Simulation summary

Compound, Space group, System, Method, Mean outward relaxation of the nearest neighbours around the defect [Å], Maximum host-atom displacement [Å]
InGaAl4Sb6, "Pm, #6", "neutral Al-on-In antisite (Al_In), calculated in a cell of 48 atoms", r2SCAN, -0.122, 0.125